InSc2AlN4 (P2/m) was studied in PET-OMAD-S (machine-learned potential), where its lowest optical phonon at the zone centre (negative if imaginary) equals 152.9 cm⁻¹.